{"formula": "α-Mg2C3", "case": "at 12 GPa", "xc": "HSE06", "electron effective mass [m_e]": 0.43}
{"formula": "Co13Pd2", "sg": "No. 2", "xc": "r2SCAN", "volume [Å³/atom]": 11.4}
{"formula": "NiCe", "sg": "No. 166", "xc": "PBEsol", "formation energy [eV/atom]": 0.19, "lab value": "NiCe (CrB type, Cmcm): formation enthalpy -60.6 kJ/mol"}
{"formula": "Hg3Zn3Se4Te2", "sg": "P3m1", "case": "-4.5% uniaxial strain along [0001], other dimensions held", "xc": "r2SCAN", "mean distance to the nearest neighbour [Å]": 2.509, "shortest distance from Te to its first shell of neighbours [Å]": 2.599, "longest distance from Te to its first shell of neighbours [Å]": 2.754}
{"formula": "ZnCd2MgS4", "sg": "No. 111", "xc": "AM05", "remark": "without LO-TO splitting", "highest zone-center phonon [cm-1]": 340}
{"formula": "Cu3Au5", "sg": "No. 123", "xc": "MACE-MPA-0 (machine-learned potential)", "elastic constant C44 [GPa]": 44.74, "Poisson's ratio (Hill average)": 0.400, "longitudinal speed of sound in a polycrystal [km/s]": 3.313, "transverse speed of sound in a polycrystal [km/s]": 1.351, "elastic Debye temperature [K]": 181.1}
{"formula": "Ti2WMo3C6", "sg": "No. 164", "xc": "PET-OMAD-S (machine-learned potential)", "shear modulus (Hill average) [GPa]": 143.6, "Young's modulus (Hill average) [GPa]": 370.7, "elastic constant C11 [GPa]": 478.0, "elastic constant C12 [GPa]": 170.7, "elastic constant C13 [GPa]": 227.3, "elastic constant C33 [GPa]": 450.6}
{"formula": "N2O", "sg": "Pnma", "case": "at 4 GPa", "xc": "HSE06+D3", "volume [Å³/atom]": 12.4}